At the DFT (PBEsol) level, the point defect Ta_W in TiWN [#156] (1 in 9) shows a density of states within about 0.4 eV of the Fermi level of 0.429 states/eV per atom.